First-principles data

| Formula | Space group | Case | expt. | Method | Remark | Result |
|---|---|---|---|---|---|---|
| Cu3Ni3In2Sb2 | Pmm2 | -3.6% biaxial strain in the (001) plane, other dimensions held | - | PET-MAD-S 1.6 (machine-learned potential) | - | E(ε) − E(0) 35.27 meV/atom; average in-plane stress (tensile positive) -10.68 GPa |
| Cu7Zn | P2/m | -0.8% biaxial strain in the (001) plane | - | DFT-PBE | - | V/N 12 A^3/atom |
| AuNi2Sn | Amm2 | - | - | PW91 | - | formation energy 0.0 eV atom⁻¹ |
| PdIn2Sn2 | I4mm | - | - | DFT-PBEsol | - | V/N 23 A^3/atom |
| InP | P-6m2 | - | InP (cubic, F-43m): bulk modulus 71 GPa | GFN1-xTB (tight binding) | - | bulk elastic modulus 88 GPa |
| WTiO4 | Cmmm | -1.5% biaxial strain in the (100) plane | - | DFT-PBE | - | D(E) averaged from about 0.2 eV below to about 0.2 eV above E_F 0.607 states/eV per atom; E(ε) − E(0) 9.222 meV/atom; average in-plane stress (tensile positive) -8.783 GPa |
| Ag9InSnBi | Amm2 | - | - | MACE-MPA-0 (machine-learned potential) | - | isotropic shear modulus μ (Hill approximation) 15.00 GPa; Hill-averaged Young's modulus 41.77 GPa |
| Hf8C5 | R-3m | - | - | SevenNet-l3i5 (machine-learned potential) | without LO-TO splitting | highest Γ-point phonon frequency 642 cm⁻¹ |